First-principles data

- C2Ca3SeSi (Cmmm): r2SCAN meta-GGA nearest-neighbor distance averaged over Si atoms 1.709 angstrom
- CGe4Si3 (Pm): r2SCAN meta-GGA nearest-neighbor distance averaged over Si atoms 2.147 angstrom
- CGe4Si2Sn (Pm): r2SCAN meta-GGA nearest-neighbor distance averaged over Si atoms 2.370 angstrom, nearest-neighbor distance averaged over Ge atoms 2.147 angstrom